First-principles data

crystal	space group	case	method	remark	result
ZnSe	F-43m	N substituting for Se at the (111) coherent twin boundary, a rotation twin, charge -1	r2SCAN	-	Bader charge of N at the site nearest the fault plane -1.48 e; dNN(N), site closest to fault plane 1.962 Å; Bader charge on N in the bulk-like region far from the fault -1.47 e; N nearest-neighbour distance far from the fault plane 1.961 Å
a-SiO₂ with CH₃ bonded to surface Si at 4.1 groups/nm²	-	N atom (in F2N; bonded to 2 F, and to C of the surface) of reacted NF3 (split into CH3F2N (with CH3 from the slab, with no bond to the surface) and F (on Si)), coverage 0.69 per nm²	r²SCAN on r²SCAN+rVV10 geometries	one small patch, and a learned potential made the glass; other products may be lower	net Bader charge of the nitrogen atom in the ground state 0.15 e; N Bader charge (core-hole state, incl. hole charge) 0.07 e; Bader electrons gained by the adsorbate upon core-hole creation (overestimates the charge transfer) 0.37